* AlLiCs2Cl6 (space group Fm-3m), same cell size and shape as Cs2LiScCl6: HSE06 calculated bandgap 5.25 eV
* Y2La2Ge2O (space group I4/mmm): SevenNet-l3i5 (machine-learned potential) (remark: without LO-TO splitting) ω_max(Γ) 331 1/cm